Simulation summary

r²SCAN+U run on Li1 O13 P3 V3 in P21/m, #11 finished: E above hull = 34 meV per atom, density = 3.20 g/cm^3